DFT results

With rev-vdW-DF2, we obtain for the band of the O-H stretch of hydrogen-bonded OH bonded to Ge (the higher in wavenumber of 2 such; one mode per cell) at the reacting site before the step Ge-O-H* + HfCl4 → Ge-O-HfCl3* + HCl (earlier: GeCl4 binds at O-H and loses Cl as HCl, then H2O replaces the grafted group's Cl with OH, releasing HCl (three times)) on low-cristobalite SiO2(101) (single-silanol coverage: 4.9 nm⁻²) (cell area 1.6 nm²) (remark: not checked against measurements) an infrared intensity (per cell, field normal to the surface) of 100 km/mol. Calculations on the band of the bend of SiH bonded to three Si (8 modes per cell) at the reacting site after the step Si-H* + MoCl5 → Si-MoCl4* + HCl on hydrogen-terminated silicon (100)-(2×1) with one hydrogen atom at each end of every dimer (cell area 1.2 nm²) with DFT-PBEsol (remark: not checked against measurements; the product may have lower forms) yield an infrared intensity (per cell, field normal to the surface) of 1.0 km/mol. With DFT-PBEsol, we obtain for the band of the antisymmetric C-H stretch of CH3 bonded to Si (the higher in wavenumber of 2 such; 2 modes per cell) at the reacting site after the step SiMe3(NMe2) → SiMe3* + NMe2* on bare β-Si3N4(0001) (1.5 nm² cell) (remark: not checked against measurements; the product may have lower forms) an infrared intensity (per cell, field normal to the surface) of 2.0 km/mol. With rev-vdW-DF2, we obtain for the band of the symmetric C-H stretch of CH3 bonded to O (2 modes per cell) at the reacting site after the step O-H* + SiPh(OMe)3 → O-SiPh(OMe)2* + MeOH on hydroxylated α-Al2O3(0001), with 15.3 bridging OH per nm² (1.4 nm² cell) (remark: not checked against measurements; the product may have lower forms) an infrared intensity (per cell, field normal to the surface) of 53 km/mol. Calculations on the band of the Mo-O stretch of O bonded to Mo (one mode per cell) at the reacting site after the step O-H* + MoO2Cl2 → O-MoO2Cl* + HCl on amorphous HfO2 with 6.7 OH/nm² (cell area 1.2 nm²) with r2SCAN+rVV10 (remark: not checked against measurements; one small patch, and a learned potential made the glass; the product may have lower forms) yield an infrared intensity (per cell, field normal to the surface) of 97 km/mol. Calculations on the band of the O-H stretch of OH bonded to Ga and In (one mode per cell) at the reacting site after the step O-SiH2(NHtBu)* + H2O → O-SiH2(OH)* + tBuNH2 (earlier: SiH2(NHtBu)2 binds at O-H and loses NHtBu as tBuNH2) on amorphous InGaZnO4 with 6.9 OH/nm² (cell area 1.2 nm²) with DFT-PBEsol (remark: not checked against measurements; one small patch, and a learned potential made the glass; the product may have lower forms) yield an infrared intensity (per cell, field normal to the surface) of 16 km/mol. Calculations on the band of the symmetric C-H stretch of CH3 bonded to three Mo (one mode per cell) at the reacting site after the step AlMe2(OiPr) → AlMe(OiPr)* + Me* on pristine Mo(110) (cell area 1.1 nm²) with rev-vdW-DF2 (remark: not checked against measurements; the product may have lower forms) yield an infrared intensity (per cell, field normal to the surface) of 0.5 km/mol. With r2SCAN+rVV10, we obtain for the band of the symmetric C-H stretch of CH3 bonded to N (4 modes per cell) at the reacting site after the step Hf(NMe2)4 → Hf(NMe2)3* + NMe2* on pristine Ru(0001) (cell area 1.0 nm²) (remark: not checked against measurements; the product may have lower forms) an infrared intensity (per cell, field normal to the surface) of 65 km/mol. With DFT-PBEsol, we obtain for the band of the C-O stretch of CO bonded to three Cu (one mode per cell) at the reacting site after the step Mo(CO)6 → Mo(CO)5* + CO* on bare Cu(111) (0.9 nm² cell) (remark: not checked against measurements; the product may have lower forms) an infrared intensity (per cell, field normal to the surface) of 25 km/mol.